## F<sub>2</sub>/Rh(111), clean surface, coverage 1.01 per nm², reacted: split into 2 × F (on Rh), 1 F-F bond opened
RPBE results
shortest F(adsorbate)-Rh(surface) bond length: 2.26 Å